Calculated properties

r2SCAN gives orthorhombic AlIn<sub>2</sub>Pd<sub>3</sub>Zr<sub>3</sub> (Amm2) a stiffness matrix element C<sub>11</sub> of 160 GPa, a stiffness matrix element C<sub>12</sub> of 105 GPa, a stiffness matrix element C<sub>13</sub> of 121 GPa, a stiffness matrix element C<sub>22</sub> of 222 GPa, a stiffness matrix element C<sub>23</sub> of 89.4 GPa and a stiffness matrix element C<sub>33</sub> of 211 GPa.
r²SCAN+rVV10 gives Na4SiSe4 (Pnma) a calculated minimum vertical gap between the valence and conduction bands of 2.79 eV.